Computed values

formula & symmetry & functional & volume [Å³ per atom] \\
\hline
FeCo5 & Cmmm & DFT-r2SCAN & 11.0 \\
Rb2NaCo(CN)6 & P21/c, no. 14 & DFT-r2SCAN & 18.0 \\
AuGeP & C2, no. 5 & DFT-r2SCAN & 20.0 \\
TlY(BO3)2 & R-3, no. 148 & DFT-r2SCAN & 11.7 \\
Rb2YbCdAs2 & P-4m2, no. 115 & r2SCAN+rVV10 & 30.6 \\
HoAl3C3 & P63/mmc, no. 194 & DFT-r2SCAN & 12.4 \\
Ba3Fe2HfO8 & P-3m1, no. 164 & r2SCAN+U & 15.9 \\
LaYCo8B2 & P6/mmm, no. 191 & DFT-r2SCAN & 12.6 \\
Rb2KPu3O12 & R-3m, no. 166 & DFT-r2SCAN & 17.5 \\
La2Rh4PtGe3 & P-4m2, no. 115 & DFT-r2SCAN & 18.7 \\
CaLa3Y2Se6 & C2/m, no. 12 & r2SCAN+rVV10 & 26.1 \\
YVPt6 & P4/mmm & DFT-r2SCAN & 16.0 \\
SrCaZr8(PO4)12 & P-1, no. 2 & DFT-r2SCAN & 14.7 \\
Zr2Ni3RhSi4 & P-4m2, no. 115 & DFT-r2SCAN & 13.9 \\
Rb2CdP2O7 & P21/c & DFT-r2SCAN & 17.4 \\
Y3Ga3Si & Imm2 & DFT-r2SCAN & 22.1 \\